Calculated properties

* ScAgGa in P-6m2: MACE-MPA-0 (machine-learned potential) C44 32.65 GPa, Hill-averaged Poisson ratio 0.275, polycrystalline longitudinal elastic wave velocity vl 4.534 km s⁻¹, speed of sound (shear waves, polycrystal) 2.526 km s⁻¹, θD from the mean sound velocity 314.9 K